formula & space group & theory & elastic Debye temperature [K] \\
\hline
Ga4In3N7 & R3m & DFT-PBEsol & 470.5 \\
CsMgIrCl6 & P312 & DFT-PBEsol & 168.4 \\
Al2Te3 & I41md & DFT-r2SCAN & 180.3 \\
Sr2AsCl & R-3m & DFT (LDA) & 253.9 \\